Simulation summary

We ran PBEsol ΔSCF on r2SCAN+rVV10 geometries on a surface Si atom (bonded to 3 Si, and to C of the adsorbate; 2.0 Å below the adsorbate-free surface's top heavy atom) beside reacted AlMe2Cl (split into CH3AlBrCl (with Br from the slab, with no bond to the surface) and CH3 (on Si)) on Si(100)-(2×1), with one Br on each dimer atom (coverage 0.85 per nm²) (remark: its lab check passed, but had no case like this; other products may be lower) and found that its E_B(Si 2p3/2) (adsorbate-free surface E_vac = 0, calibrated to one experimental line) is 104.81 eV and its Si 2p3/2 core-level shift with respect to the substrate line is 0.06 eV.